Q: What does MACE-MPA-0 (machine-learned potential) give for Al5Cu2Ru3 in #123?
A: The mean atomic volume is 13.5 Å³/atom.

Task: estimate the PBEsol result for Hf2Co3Al in R-3m.
Answer: mean atomic volume 13.7 Å³/atom